{"formula": "Zn2Si2SbAs3", "sg": "#5", "case": "Ag replacing Zn (AgZn)", "xc": "the study of a defect (r2SCAN, against HSE06's band edges)", "E_form (mid-gap Fermi level, growth conditions favoring the defect) [eV]": 0.77}
{"formula": "LaHg2Bi", "sg": "P4/mmm", "case": "(111) surface", "xc": "RPBE", "remark": "on (111), O next to La, H to Bi and La", "RPBE activation energy for H2O dissociation from the gas phase [eV]": 0.22, "RPBE activation energy for H2O* dissociation [eV]": 0.74, "RPBE transition-state energy for H2O dissociation [eV]": 0.22}
{"formula": "HgBeS2", "sg": "I-42d", "xc": "G0W0 from r2SCAN", "one-shot GW band gap [eV]": 2.82}
{"formula": "Sr2PtZn", "sg": "#160", "xc": "r2SCAN+rVV10", "crystal density [g/cm^3]": 5.57, "energy relative to the most stable decomposition products [meV per atom]": -18, "E_coh [eV per atom]": 3.53, "DOS(E_F) [per eV per atom]": 0.52}
{"formula": "KAu3Sn3", "sg": "Pmmn", "case": "(121) surface", "xc": "the study of adsorption in HSE06+D4 (starting from r2SCAN's structures)", "energy change on hydrogen adsorption using the HSE06 hybrid functional with Grimme's D4 dispersion [eV]": -0.17}
{"formula": "Y3Rh5Ga2", "sg": "#127", "xc": "r2SCAN meta-GGA", "modulus of rigidity (G) [GPa]": 57, "Young's modulus [GPa]": 149}
{"formula": "Bi2SiSe4", "sg": "#166", "xc": "rev-vdW-DF2", "crystal density [g/cm^3]": 6.81, "energy relative to the most stable decomposition products [meV per atom]": 129}
{"formula": "Sr2IrO4", "sg": "#55", "xc": "r2SCAN meta-GGA", "crystal density [g/cm^3]": 7.26, "energy relative to the most stable decomposition products [meV per atom]": 76, "E_coh [eV per atom]": 5.28, "DOS(E_F) [per eV per atom]": 0.24}
{"formula": "(310)-oriented Nb2B surface", "sg": "#140", "xc": "r2SCAN meta-GGA", "vacuum work function [eV]": 3.89}
{"formula": "Fe2Pt", "sg": "#139", "xc": "r2SCAN with the RPA's correction", "mean energy of a vacancy set including the random-phase approximation correction [eV]": 1.04}
{"formula": "(310)-oriented CuPd5Te8 surface", "sg": "#216", "xc": "r2SCAN meta-GGA", "surface energy per unit area [J/m2]": 0.45}
{"formula": "Ce3NpO8", "sg": "#166", "xc": "GGA-PBEsol", "ΔE_f [eV per atom]": -3.40}
{"formula": "Sc6Mg2C", "sg": "Fm-3m", "case": "(111) surface", "xc": "GGA-PBEsol", "surface energy per unit area [J/m2]": 1.25}
{"formula": "Heusler YPd2Sn", "xc": "GGA-PBEsol", "ΔE_f [eV per atom]": -0.90}
{"formula": "(10-10)-oriented Hf5CuPb3 surface", "sg": "#193", "xc": "r2SCAN meta-GGA", "vacuum work function [eV]": 4.33}
{"formula": "TiCu3", "sg": "Pmmn", "case": "(010) surface", "xc": "r2SCAN meta-GGA", "surface energy per unit area [J/m2]": 2.08}
{"formula": "(310)-oriented Ti4NbN5 surface", "sg": "#87", "xc": "r2SCAN meta-GGA", "molecular NH3 adsorption energy (DFT, r2SCAN) [eV]": -0.94}
{"formula": "Fe5Ni2", "sg": "#139", "case": "elements: metals", "xc": "r2SCAN meta-GGA", "minimum anti-site pair energy [eV]": 0.42}
{"formula": "(112)-oriented alpha-MgSO4 surface", "xc": "r2SCAN meta-GGA", "surface energy per unit area [J/m2]": 0.49}
{"formula": "Zr8C5", "sg": "#166", "xc": "r2SCAN meta-GGA", "bulk modulus B [GPa]": 159}
{"formula": "C3H4O2N2", "sg": "C2/c", "xc": "r2SCAN+rVV10", "ΔE_f [eV per atom]": -0.53}
{"formula": "Cd2Zn2Te3Se", "sg": "C2", "xc": "HSE06+D3", "calculated band gap [eV]": 1.86}
{"formula": "Ba3Pt4Sb4", "sg": "Immm", "xc": "r2SCAN+rVV10", "volume per atom [Å³/atom]": 27.0}
{"formula": "(131)-oriented MgZr2N3 surface", "sg": "#12", "xc": "r2SCAN meta-GGA", "surface energy per unit area [J/m2]": 1.35}
{"formula": "Sn4SI6", "sg": "C2/m", "case": "(10-1) surface", "xc": "r2SCAN+rVV10", "surface energy per unit area [J/m2]": 0.18}
{"formula": "PmAgSb2", "sg": "#129", "xc": "r2SCAN+rVV10", "modulus of rigidity (G) [GPa]": 37, "Young's modulus [GPa]": 95}
{"formula": "(100)-oriented β-Zr2O(PO4)2 surface", "xc": "r2SCAN meta-GGA", "ionization potential [eV]": 7.75}
{"formula": "Hf3PbN", "sg": "#63", "case": "neutral N vacancy (VN), N-rich", "xc": "r2SCAN meta-GGA", "energy of formation [eV]": 4.54}
{"formula": "SmNiAs", "sg": "#187", "xc": "r2SCAN meta-GGA", "remark": "4f moments left out", "net spin moment [μ_B/atom]": 0.00}
{"formula": "Ti6Zn7", "sg": "#166", "xc": "r2SCAN meta-GGA", "remark": "the magnetic order is undecided", "net spin moment [μ_B/atom]": 0.00}
{"formula": "NiAs-type NiTe", "sg": "#194", "xc": "r2SCAN meta-GGA", "bulk modulus B [GPa]": 53, "measured": "bulk modulus 103 GPa"}
{"formula": "ordered ZnTe0.25S0.75", "sg": "#215", "xc": "r2SCAN+rVV10", "crystal density [g/cm^3]": 4.71, "energy relative to the most stable decomposition products [meV per atom]": 54, "E_coh [eV per atom]": 3.12}